Simulation summary

We ran r2SCAN, harmonic on KCuS2 (space group Cmcm) (element: Cu) and found that its root-mean-square displacement of Cu along one axis at 298 K by r2SCAN is 0.144 Å.